HfNb$_{5}$C$_{3}$N$_{3}$ [#156] was studied in HSE03+SOC, where its density of states N(E) averaged over approximately E$_{F}$ ± 0.4 eV equals 0.267 states/eV per atom. AlB$_{2}$P$_{2}$Sb [#156] was studied in HSE06, where its single-crystal elastic constant C13 equals 46.43 GPa, its single-crystal elastic constant C33 equals 273.6 GPa, its single-crystal elastic constant C44 equals 72.14 GPa, its isotropic Poisson ratio (VRH) equals 0.204, its hardness (Vickers, empirical estimate) equals 12.43 GPa and its polycrystalline longitudinal elastic wave velocity v$_{l}$ equals 7.572 km s⁻¹. Within PET-OMAD-S (machine-learned potential), HfRhPtAu [#47] is found to have a compression modulus of 212 GPa. Within r2SCAN, CaMgAgAuZn [#20] is found to have a formation energy per atom of -0.41 eV/atom. Cu2InGaSe4 [I-4] (-1% uniaxial strain along [110]) was studied in r2SCAN+D3(BJ)-ATM, where its strain energy E$_{s}$ equals 0.544 meV atom⁻¹ and its uniaxial stress (+ tensile, − compressive) equals -0.763 GPa. Ta$_{2}$W [#12] was studied in PET-OMat-S (machine-learned potential), where its formation energy per atom equals -0.06 eV/atom. PtAlSi [F-43m] was studied in HSE06, where its compression modulus equals 165 GPa. Within r2SCAN, ordered Hf$_{0.5}$Ti$_{0.5}$Se$_{2}$ [#10] (+2% (100) biaxial strain) is found to have a computed band gap of 0.16 eV. Within r2SCAN, SbNO [#9] is found to have an average volume per atom of 20.2 Å^3/atom. Within HLE17, Sc3InN4 [I4/mmm] (-1% uniaxial strain along [001]) is found to have a computed band gap of 1.07 eV. Ta$_{2}$VN$_{3}$ [#190] was studied in PET-OMat-S (machine-learned potential) (remark: without LO-TO splitting), where its highest phonon wavenumber at q = 0 (without LO–TO splitting) equals 725 cm^-1. BaCa$_{2}$P$_{2}$ [#164] (-1.5% uniaxial strain parallel to [11$\bar{2}$0]) was studied in PBEsol, where its static dielectric constant κ equals 16.1.